{"formula": "Bi2AgS3Br", "sg": "P21/m, #11", "xc": "MS2", "CBM effective mass [m_e]": 0.30}